Simulation summary

crystal & symmetry & system & method & remark & result \\
\hline
MgIn2O4 & Pnma & - & r2SCAN & without LO-TO splitting & top zone-centre optical mode 700 cm^-1 \\
Ag2HgSiTe2Se2 & C2 & (100) surface & r2SCAN & - & IP 4.94 eV \\
TiP-type HfAs & - & - & r2SCAN & - & formation energy from the elements -1.15 eV atom⁻¹ \\
trigonal Hf2(CN2)N2 & P-3m1 & - & BSE on r2SCAN & - & C K-edge XLD 20.10 Mb; E_CBM − E_peak for the first C K-edge XANES peak (BSE) 2.0 eV \\